Computed values

Mo((CH3)3CN)2(N(CH3)2)2 adsorbed on Mo(110) precovered with 3.4 N(CH3)2 per nm², supercell area of 1.75 nm² by optB88-vdW//rev-vdW-DF2 (remark: a rough estimate, and no saddle) → energy for the molecule to squeeze through the adlayer, with the gas-phase molecule as zero 0.11 eV
NiSi₂ (Fm-3m, cubic), random distribution of interstitial carbon, N_defects/N_sites = 12.1/100, static ions, directional average by LDA + Kubo-Greenwood on PBEsol geometries (remark: not checked against measurements; the lattice partly rebuilt itself on relaxing; a cell changed shape, which a film might not allow) → residual electrical resistivity 225 uOhm cm, specific residual resistivity of the defects ρ0/c 19 μΩ cm per % of sites
Si(100)-(2×1):H with one H per dimer atom, tricarbonyl(trimethylenemethane)ruthenium adsorbed on a full inhibitor layer of butylphosphonic acid (bound by BuPO3H2 + H* → PC4H10O3* + H2; 5.1 per nm²), less one molecule per cell,, surface cell area 1.18 nm² by rev-vdW-DF2//r²SCAN+rVV10 (remark: not checked against measurements) → energy of molecular adsorption, with negative values meaning bound -0.50 eV
SiH₂Cl₂(ads) → SiHCl₂(ads) + H(ads) on the Rh(111) surface by harmonic transition-state theory on RPBE//rev-vdW-DF2 (remark: it probably has a faster way to split; no saddle was found on the path; a reactant or product has no intact minimum) → log10 of the reverse rate constant in s⁻¹ at 300 °C, per site at unit coverages 2.8
a-InGaZnO (In:Ga:Zn = 1:3:2), O atom (bonded to 2 In and 1 Ga at 1.84 to 2.11 Å), quenched structure 2, no defects by DFT-r2SCAN (remark: such values missed their lab check; a learned potential made the glass) → ¹⁷O quadrupole coupling C_Q (eQV_zz/h) 5.26 MHz, EFG tensor asymmetry 0.32
amorphous InGaZnO4 of low density (5.53 g/cm³), O atom (bonded to 1 Ga and 3 Zn at 1.96 to 2.11 Å), defect-free, quenched sample 3 by DFT-r2SCAN (remark: such values missed their lab check; a learned potential made the glass) → ¹⁷O quadrupole coupling C_Q (eQV_zz/h) 1.78 MHz, EFG tensor asymmetry 0.68
pristine RuAl(110), surface Ru atom (bonded to 6 Al and 4 Ru, and to F of the adsorbate; 0.1 Å above the adsorbate-free surface's top heavy atom; one of 3 alike) beside reacted WF6 (split into F4W (on Al and Ru) and 2 × F (on Al and Ru)), coverage = 1.00/nm2 by r²SCAN+rVV10 (remark: other products may be lower) → d_min(Ru–Al) 2.51 angstrom, longest Ru–Al bond 2.62 angstrom, lower end of the Ru–Ru bond-length range 2.97 angstrom, maximum Ru–Ru bond length 3.02 angstrom, r(Ru_surf–F_ads) 2.32 angstrom
interstitial oxygen in amorphous indium gallium zinc oxide (In:Ga:Zn = 1:2:1), settles as a peroxide anion when the defect charge is 0, O coordination 1.97 Å (Ga) and 2.06 Å (Zn), partner O coordination 2.15 and 2.16 Å (both In) by HISS (remark: a learned potential made the glass; not checked against measurements, and a related check on crystals missed; one site in one model) → Ec − ε(0/2-) 1.20 eV, ε(0/2-) − Ev 2.52 eV